Simulation summary

PBE run on alpha-quartz GeO2 in P3221, (10-11) surface, 10.5 Å film finished: ionization potential = 7.6 eV
PBEsol run on Ag3In2BiO6(0 1 0) slab in C2/m, t_film = 10.2 Å finished: ionization potential = 5.1 eV